{"compound": "substitutional Mg on Ni sites at the NiAl(110)/O-terminated α-quartz SiO2(0001) coincidence interface", "system": "solute substitution for Ni at a distance of 1.1 Å from the interface plane, one solute per 1.74 nm², 15:8 surface-cell coincidence, 30° rotation, strain on SiO2 2.9% and 0.8%", "method": "DFT (r2SCAN)", "remark": "not checked against measurements; an idealized interface, with no sites tried inside the SiO2; the partner has distorted", "E_seg relative to a substitutional site in bulk NiAl (negative if bound) [eV]": -2.74}
{"compound": "Ti incorporated on an interfacial Ni lattice site in a commensurate NiAl(110)/Ru(0001) heterostructure", "system": "one solute atom per 0.93 nm², with Ru strained -0.2% and -2.2% to fit a 8:15 surface-cell match at 30° rotation", "method": "DFT (r2SCAN)", "remark": "not checked against measurements; an idealized interface, with no sites tried inside the Ru", "impurity segregation energy at the most favourable site with respect to a substitutional lattice site in bulk NiAl (negative = exothermic) [eV]": -1.96}